Calculated properties

PBEsol ΔSCF on r²SCAN geometries predicts that a S atom occupying an O lattice site in quartz (SiO2) [P3_221] (charge +2, atom: O with 1 S at 1.78 Å and 2 Si at 1.80 to 1.86 Å, 1.8 Å from the defect) (remark: such values missed their lab check; metastable, as the same atoms form a lower defect; less sure, as charge may have moved towards the hole) has an O 1s core-level shift relative to the perfect crystal of 3.79 eV. r²SCAN+rVV10 gives an unsupported (101) slab of rutile SnO2 (space group P42/mnm) containing 6 cation layers (3 HF(ads) per side per cell, cell area 27 Å²) (remark: not checked against measurements; some molecules are loosely bound and turn easily; sensitive to the arrangement of H) an absolute value of the vacuum-level discontinuity across the film of 0.00 eV and an ionisation energy change ΔIE from the bare film (bulk band-edge reference, two-face average) of 1.06 eV. r²SCAN+rVV10 predicts that initially bare wurtzite ZnO(10-10) with 4.5 O per 100 Å² each replaced by 2 Cl (in-plane supercell area: 1.34 nm2) (remark: a rebuilt layer, which a real surface needn't reach) has a mean q_Bader(Zn) before modification, lifted surface Zn bonded to 3 added Cl atoms of 1.24 e and a Bader charge after modification (mean), lifted surface Zn bonded to 3 added Cl of 1.21 e. DFT (r2SCAN) gives Ru-site Mn at the commensurate RuAl(110)/TiN(111) heterointerface, N-terminated on the TiN side (one solute atom per 1.64 nm², with TiN strained 1.7% and -1.2% to fit a 13:21 surface-cell match at 11.3° rotation) (remark: not checked against measurements; an idealized interface, with no sites tried inside the TiN) a minimum segregation energy over all sites, relative to a substitutional site in bulk RuAl (negative if bound) of -0.77 eV. B2GP-PLYP-D3(BJ)//ωB97X-D3(BJ) predicts that the gas-phase dissociative electron attachment e⁻ + TeCl(SMe) → TeCl⁻ + SMe (remark: not checked against measurements) has a thermochemical threshold at 0 K of -0.07 eV. PBEsol on r²SCAN geometries gives an extra Co atom in amorphous SiO2 (charge +2, Fermi level at mid-gap, mean over cells' lowest sites) (remark: not checked against measurements; a learned potential made the glass) a solution energy referenced to bulk Co of 4.89 eV and a solution energy relative to an isolated Co atom of -0.93 eV. r²SCAN on r²SCAN+rVV10 geometries gives an O atom (in CO; bonded to C) of the adsorbed product of the step Ni(CO)4 → Ni(CO)3* + CO* on clean Ru(0001) (adsorption density 0.99 nm⁻²) (remark: the product may have lower forms) a net Bader charge of the oxygen atom in the ground state of -1.13 e, an atoms-in-molecules (AIM) charge on O with the core vacancy present and its charge counted of -0.72 e and an adsorbate's uptake of Bader electrons in response to core ionisation (overstates the charge transfer) of 0.98. DFT (r2SCAN) gives SiGe (F-43m) with P on 1.56% of the Ge sites (3.7×10²⁰ cm⁻³) (ordered alloy, periodic array of neutral dopants, at the undoped r2SCAN lattice, no spin-orbit coupling) (remark: the same calculation in HSE06 missed its lab check) a theoretical change in E_g on adding as many electrons to the undoped host in jellium of -0.004 eV, a m*_e,opt of the undoped host at matched carrier density with jellium compensation of 0.333 m₀ and an unscreened free-carrier plasma energy of the undoped crystal with as many electrons and a uniform neutralising background of 1.23 eV. ωB97M-V without VV10//ωB97X-D3(BJ) predicts that gaseous Pd(allyl) (name: (allyl)palladium) has a molecular dipole moment of 1.15 D. harmonic transition-state theory on optB88-vdW//rev-vdW-DF2 gives the reaction MoOBr3* → MoBr3* + O* on Mo(321) (remark: the same calculation in rev-vdW-DF2 missed its lab check on barriers; further bonds break past the saddle) a log₁₀ of the forward rate constant k_f (s⁻¹) at 200 °C of 7.9, a log₁₀ of the forward rate constant k_f (s⁻¹) at 300 °C of 8.9 and a log₁₀ of the forward rate constant k_f (s⁻¹) at 400 °C of 9.6. harmonic transition-state theory on RPBE//rev-vdW-DF2 predicts that the reaction CH2OH* → CH2* + OH* on Si-terminated tetragonal WSi2(112) (remark: the surface itself rearranges) has a 300 °C reverse rate constant per site at unit coverages, log10(k/s⁻¹) of -8.6. r²SCAN+rVV10 predicts that originally adsorbate-free amorphous Al2O3 following oxygen-to-chlorine exchange (2.7 O removed per nm², 2 Cl added per O removed) (in-plane supercell area: 1.11 nm2) (remark: a rebuilt layer, which a real surface needn't reach; one patch of a glass that a learned potential made) has a ΔV_vac relative to the unmodified surface, referenced to the bulk-like potential in the slab interior of 0.73 eV. dielectric-dependent range-separated hybrid r²SCAN gives an adatom of Sb on free-standing monolayer 2H-WSe2 (remark: such values missed their lab check) a (+1/0) charge transition level above the VBM of 0.45 eV, a (+1/0) charge transition level below the CBM of 2.12 eV, a position of the +1/0 defect transition level relative to E_vac of -5.31 eV, a (0/−1) charge transition level above the VBM of 2.48 eV, a (0/−1) charge transition level below the CBM of 0.10 eV and a position of the 0/-1 defect transition level relative to E_vac of -3.29 eV. rev-vdW-DF2//r²SCAN+rVV10 gives the reaction [C4H9S]* + Hf(NMe2)4 → NMe2* + [C4H9S]Hf(NMe2)3 (Hf(NMe2)4 = tetrakis(dimethylamido)hafnium) at a full inhibitor layer of butanethiol (bound by BuSH + OH* → C4H9S* + H2O; 5.2 per nm²) on amorphous InGaZnO4 with 6.9 OH per nm² (1.16 nm² cell) (remark: not checked against measurements; one patch of a glass that a learned potential made; the slab has a lower form) an energy change of reaction from isolated reactants to adsorbed products of 0.34 eV. harmonic transition-state theory on RPBE//rev-vdW-DF2 predicts that the surface step [AlH(Me-amd)]_ads → [AlH]_ads + [Me-amd]_ads on the Al/Ni-terminated (110) facet of NiAl (Me-amd: N,N'-dimethylacetamidinate) (remark: the saddle has no imaginary mode on a rigid slab) has a log₁₀ of the forward rate constant k_f (s⁻¹) at 200 °C of -14.6, a log₁₀ of the forward rate constant k_f (s⁻¹) at 300 °C of -10.4, a log₁₀ of the forward rate constant k_f (s⁻¹) at 400 °C of -7.4 and a 300 °C reverse rate constant per site at unit coverages, log10(k/s⁻¹) of 0.5. hybrid DFT (HSE06) gives a Ga atom occupying a Hf lattice site in HfZrO4 [Pc] (polar orthorhombic phase, Hf and Zr in alternate (001) planes, charge +1, spin 1, about C1 symmetry, nucleus: Hf with 7 O at 2.02 to 2.23 Å, 3.76 Å from the atom with the most spin) (remark: a lower, rearranged state exists; the isotropic part lacks core polarization) a ¹⁷⁷Hf Fermi contact hyperfine interaction of -12.9 MHz and an axial part (A∥ − A_iso)/2 of the ¹⁷⁷Hf hyperfine tensor of -0.32 MHz. optB88-vdW//rev-vdW-DF2 gives Al(N(CH3)2)2(Me-amd)* → Al(N(CH3)2)(Me-amd)* + N(CH3)2* on the Al/Rh-terminated RhAl(110) surface (Me-amd: N,N'-dimethylacetamidinate) (remark: the same calculation in rev-vdW-DF2 missed its lab check; the barrier may be far too high, as the path may not begin at the reactant's lowest pose) an activation barrier relative to the adsorbed reactant of 0.92 eV and an apparent activation energy relative to the gas-phase reactant of -1.79 eV. scalar-relativistic PBE0 gives an isolated neutral B–Se atom pair (pair energy minus the sum of the isolated-atom energies, lowest state found) (remark: not checked against measurements) a V(r = 0.35 Å) of 1016.6 eV, a V(r = 0.4 Å) of 726.3 eV, a V(r = 0.45 Å) of 521.8 eV, a V(r = 0.5 Å) of 380.9 eV, a V(r = 0.6 Å) of 214.9 eV and a V(r = 0.7 Å) of 129.8 eV. scalar-relativistic r²SCAN predicts that an isolated neutral Tc–Rh atom pair (lowest electronic state found, interaction energy divided by the bare nuclear Coulomb repulsion) (remark: not checked against measurements) has an interatomic screening function at 0.3 Å separation of 0.122, an interatomic screening function at 0.35 Å separation of 0.0979, an interatomic screening function at 0.4 Å separation of 0.0774, an interatomic screening function at 0.45 Å separation of 0.0615, an interatomic screening function at 0.5 Å separation of 0.0499 and an interatomic screening function at 0.6 Å separation of 0.0341. DFT (PBEsol) predicts that ZrGeSb [P4/nmm] (r2SCAN structure) has a Fermi velocity averaged over the Fermi surface of 7.02 ×10⁵ m/s. HSE06-D3(BJ)//r²SCAN+rVV10 gives the reaction H2(g) + CH3* → H* + CH4(g) (exchange with a surface group; the molecule's H atom bonds to the surface group's C atom, and the rest of the molecule stays on the surface) at a surface Ga atom on GaN (10-10) surface, otherwise clean (next to an H-covered N atom, in-plane cell area 1.32 nm²) (remark: not checked against measurements) a reactant adsorption energy (negative if bound) of -0.18 eV, an energy of the separated products relative to the separated reactants of 0.39 eV, a product-complex energy relative to the separated reactants (products adsorbed, not yet desorbed) of 0.05 eV and an energy required to desorb the gaseous product of 0.34 eV. rev-vdW-DF2 gives an ordered monolayer of the alcohol C18H38O (R-OH → RO* + H*, R = octadecyl, H* on a surface anion) on clean Cu2O(111) surface (molecular coverage 4.84 nm⁻², 3 per periodic cell) (remark: this kind of calculation missed its lab check; such changes were mostly too negative; a non-stoichiometric surface may be more stable; not every molecule is bonded to the surface; protons moved, so the layer isn't quite the equation's product; includes a rearrangement of the surface) a ΔΦ (vacuum level shift, no band bending) of -2.05 eV. r²SCAN+rVV10 predicts that the reaction Hf(OiPr)4 → Hf(OiPr)3* + OiPr* (Hf(OiPr)4 = tetraisopropoxohafnium) on clean TiN(100) (1.78 nm² periodic slab model) (remark: not checked against measurements) has an E(adsorbed products) − E(separated reactants), with the surface annealed of -2.68 eV. ωB97X-D3(BJ) predicts that gaseous IrBr⁻ (quartet, anion of: iridium monobromide) (remark: a ground state's spin is unsure) has a zero-point vibrational energy (ZPVE) of 0.011 eV and a harmonic frequency of 182 cm⁻¹.